Calculated properties

Compound; Case; Functional; d(C_ads–Rh_surf), shortest [Å]; Intramolecular C–C bond length of the adsorbed species [Å]; Internal C-H bond length of the adsorbate [Å]
CHC on O/Rh(111) at an O precoverage of 13.9 atoms/nm²; slab cell with a surface area of 1.01 nm²; rev-vdW-DF2; 2.11; 1.24; 1.07